DFT results

Calculations on ordered Mg0.75Zn0.25Se0.5Te0.5 [R3m, #160] with GGA-PBEsol yield an elastic-constant Debye temperature TD of 219.0 K.
Calculations on intermetallic YAu2GaAl [P4/nmm, #129] with MS-B86bl yield a heat of formation of -0.80 eV atom⁻¹.
Calculations on intermetallic Co3Ni2AgIn2 [R3m, #160] with HSE yield a magnetic moment per atom of 0.93 μB/atom.
Calculations on Be3Mg3SeTe5 [P3m1] with SCAN+rVV10 yield an electron effective mass m* of 0.42 m_0.
With PBE0+SOC, we obtain for ordered Ba0.5Ca0.5TiO3 [Pmm2, #25] (-1.2% (100) biaxial strain) a calculated bandgap energy of 4.38 eV.
Calculations on the hafnium boride Hf3B2 [P4/mbm, #127] with PET-OMat-S (machine-learned potential) yield a V/N of 14.6 Å³/atom.
Calculations on HfSiO4 [F-43m, #216] (+1.2% axial strain in the [110] direction) with G0W0+BSE yield an exciton binding energy (lowest direct state) of 1.243 eV and a n(589 nm) with excitonic effects of 1.583.
Calculations on Pb2Mg2SSe3 [P4mm] (at 1.5 GPa) with r²SCAN yield a directionally averaged hole effective mass (harmonic mean) of 0.311 m_0.
Calculations on In2Al2NAs3 [Pmm2] with GGA-PBEsol yield a density of states within about 0.2 eV of the Fermi energy of 0.035 states/eV per atom.
Calculations on Cu5Zn4Al [P4/mmm] with HISS yield a density of states within about 0.2 eV of the Fermi energy of 0.176 states/eV per atom.
With r²SCAN, we obtain for the copper gallium manganese selenide CuGa4MnSe8 [R3m, #160] (+1.5% (0001) biaxial strain) a V/N of 22.0 Å³/atom.
With TM, we obtain for the niobium titanium nitride NbTi4N5 [I4/mmm, #139] a density of states within about 0.2 eV of the Fermi energy of 0.416 states/eV per atom.
With GGA-PBEsol, we obtain for In3BP4 [Imm2, #44] a V/N of 22.4 Å³/atom.
With r²SCAN+rVV10, we obtain for In2Te2S3 [C2/m, #12] a heat of formation of -0.38 eV atom⁻¹.
With r²SCAN, we obtain for GaBPAs [Pmm2] an electron effective mass m* of 0.27 m_0.
With rVV10, we obtain for Bi4As2S3 [P-3m1, #164] a C13 of 27.51 GPa, a C33 of 53.84 GPa, a C44 of 29.65 GPa and a ν_VRH of 0.244.